Calculated properties

Compound	System	Method	Remark	Result
bare NiSi(010), in the setting Pnma, whose b is the shortest axis	surface Ni atom (bonded to 6 Si, and to Ru of the adsorbate; 1.3 Å below the adsorbate-free surface's top heavy atom) beside intact adsorbed Ru(EtCp)2, coverage 0.44 per nm²	RPBE ΔSCF on r²SCAN+rVV10 geometries	its lab check passed, but had no case like this; the thin slab distorts; the surface is metastable, as it has a lower form; partly dissociated, with a bond stretched by over 18%	ΔEB(Ni 2p3/2) relative to the substrate line -0.34 eV
bare TiN(100)	Ni atom (in C5H5Ni; bonded to 5 C, and to N of the surface) of reacted NiCp2 (split into C5H5Ni (on N) and C5H5 (on Ti)), coverage 0.86 per nm²	r²SCAN ΔSCF on r²SCAN+rVV10 geometries	not checked against measurements; other products may be lower; less sure for a transition metal in a compound	Ni 2p3/2 BE shift from Ni with 4 bonded C neighbors in Ni(CO)₄ vapor (WF of the adsorbate-free surface added) -6.41 eV; Ni 2p3/2 binding-energy shift excluding final-state relaxation, with the pre-adsorption surface work function added (reference: Ni bonded to 4 C in gas-phase Ni(CO)₄) -3.64 eV; final-state (FS) term of the Ni 2p3/2 CLS (ref. Ni bound to 4 C in Ni(CO)₄ gas, adsorbate-free surface WF added) -2.77 eV